Computed values

Co2Mo in #227 was studied in DFT-PBE, where its mass density equals 9.766 g cm⁻³, its mean nearest-neighbour distance equals 2.477 angstrom and its avg. distance from Mo to its 16 NNs equals 2.777 angstrom.
Within DFT-PBEsol, Pt4Ni2Si3 in #38 is found to have a mass density of 13.42 g cm⁻³, a mean nearest-neighbour distance of 2.375 angstrom, a lattice constant a of 3.425 angstrom, a b of 10.92 angstrom, a c lattice constant of 6.498 angstrom and an avg. distance from Pt to its 4 NNs of 2.441 angstrom.
Within DFT-PBEsol, MgZnSSe in I212121 is found to have a mass density of 3.708 g cm⁻³, a mean nearest-neighbour distance of 2.396 angstrom, a lattice constant a of 5.653 angstrom, a b of 5.673 angstrom, a c lattice constant of 11.21 angstrom and an avg. distance from Zn to its 4 NNs of 2.389 angstrom.
NbTi2Mn3P6 in #162 was studied in DFT-PBE, where its mass density equals 5.155 g cm⁻³, its mean nearest-neighbour distance equals 2.397 angstrom, its lattice constant a equals 5.856 angstrom, its c lattice constant equals 5.849 angstrom, its avg. distance from Ti to its 6 NNs equals 2.514 angstrom and its avg. distance from Nb to its 6 NNs equals 2.537 angstrom.
Within DFT-PBEsol, PbSnZr2Ba4O12 in #139 is found to have a mass density of 7.013 g cm⁻³, a mean nearest-neighbour distance of 2.255 angstrom, a lattice constant a of 5.952 angstrom, a c lattice constant of 16.71 angstrom, an avg. distance from Sn to its 6 NNs of 2.061 angstrom and an avg. distance from Pb to its 6 NNs of 2.147 angstrom.
Within DFT-r2SCAN, Hf3Nb5C5N3 in Amm2 is found to have a mass density of 10.01 g cm⁻³, a mean nearest-neighbour distance of 2.225 angstrom, a lattice constant a of 4.493 angstrom, a b of 6.377 angstrom, a c lattice constant of 12.77 angstrom and an avg. distance from N to its 6 NNs of 2.265 angstrom.
Within DFT-r2SCAN, BaPd2BiAs in P4mm is found to have a mass density of 8.391 g cm⁻³, a mean nearest-neighbour distance of 2.784 angstrom, an avg. distance from As to its 6 NNs of 2.742 angstrom and an avg. distance from Bi to its 6 NNs of 2.919 angstrom.
Cs2PbCdBr3Cl3 in Cmmm was studied in DFT-PBE, where its mass density equals 4.221 g cm⁻³, its mean nearest-neighbour distance equals 2.997 angstrom, its lattice constant a equals 10.94 angstrom, its b equals 11.54 angstrom, its c lattice constant equals 5.803 angstrom and its avg. distance from Cl to its 2 NNs equals 2.791 angstrom.